Compound & Space group & Case & Theory & Remark & Result \\
\hline
In₂MgH₈ & P-3m1 & - & PET-OMat-S (machine-learned potential) & doubtful: it includes the strain energy of another functional's geometry & E_f 0.12 eV atom⁻¹ \\
Al₃NiPt & P3m1 & (11-20)-plane biaxial strain: -1% & PET-OMat-S (machine-learned potential) & - & energy relative to the unstrained structure 2.614 meV atom⁻¹; average in-plane normal stress (+ tensile, − compressive) -2.827 GPa \\